With r²SCAN+rVV10, we obtain for a Co-on-Cu substitution (Co(Cu)) in rhombohedral CuPt3Ca2 [R-3m] (site fraction 1/4) a ΔE_sub of 0.36 eV. With HSE06, we obtain for a neutral Zr-on-Hf antisite in HfZr5N6 [P-6m2] (48-atom cell) a density of states within about 0.4 eV of the Fermi energy of 0.196 states/eV per atom. Calculations on a (010) slab of orthorhombic Sr3As2 [Immm] (thickness t = 8.9 Å) with sX-LDA yield a calculated E_g^dir of 0.389 eV. With PBEsol, we obtain for a sheet of PtVMoSe6 a density of states within about 0.4 eV of the Fermi energy of 0.440 states/eV per atom.